First-principles data

r2SCAN+rVV10 predicts that an m-ZrO2 (011) slab in vacuum (P21/c, 8 cation layers) (double-sided HF adsorption, 1 per side per 38 Å² cell) (remark: not checked against measurements) has a layer-averaged cation Bader charge (cation layer 1 from the surface, mean of top and bottom) of 2.68 e, a layer-averaged cation Bader charge (cation layer 2 from the surface, mean of top and bottom) of 2.67 e, a layer-averaged cation Bader charge (cation layer 3 from the surface, mean of top and bottom) of 2.68 e and a layer-averaged cation Bader charge (cation layer 4 from the surface, mean of top and bottom) of 2.67 e.

r2SCAN+rVV10 predicts that an m-HfO2 (110) slab in vacuum (P21/c, 8 cation layers) (double-sided NH3 adsorption, 1 per side per 38 Å² cell) (remark: not checked against measurements) has a layer-averaged cation Bader charge (cation layer 1 from the surface, mean of top and bottom) of 2.58 e, a layer-averaged cation Bader charge (cation layer 2 from the surface, mean of top and bottom) of 2.64 e, a layer-averaged cation Bader charge (cation layer 3 from the surface, mean of top and bottom) of 2.65 e and a layer-averaged cation Bader charge (cation layer 4 from the surface, mean of top and bottom) of 2.65 e.

r2SCAN+rVV10 predicts that a freestanding Hf0.5Zr0.5O2 membrane with (100) faces and 6 cation layers, derived from the antipolar orthorhombic Pbca polymorph (uncapped, strained -1.5% along both in-plane axes, Hf and Zr each occupying every other cation plane, face indexed on a 10.0 × 5.2 × 5.1 Å lattice) (remark: not checked against measurements) has a cation Bader charge averaged over cation layer 1 (layer 1 at the face with the higher vacuum level) of 2.60 e, a cation Bader charge averaged over cation layer 2 (layer 1 at the face with the higher vacuum level) of 2.65 e, a cation Bader charge averaged over cation layer 3 (layer 1 at the face with the higher vacuum level) of 2.66 e, a cation Bader charge averaged over cation layer 4 (layer 1 at the face with the higher vacuum level) of 2.67 e, a cation Bader charge averaged over cation layer 5 (layer 1 at the face with the higher vacuum level) of 2.66 e and a cation Bader charge averaged over cation layer 6 (layer 1 at the face with the higher vacuum level) of 2.58 e.

r2SCAN+rVV10 gives the 4-cation-layer rutile (P42/mnm) TiO2(110) slab in vacuum (2×1 surface supercell (38 Å²), each surface carrying 2 additional O as peroxo species) (remark: not checked against measurements) a layer-averaged cation Bader charge (cation layer 1 from the surface, mean of top and bottom) of 2.29 e and a layer-averaged cation Bader charge (cation layer 2 from the surface, mean of top and bottom) of 2.36 e.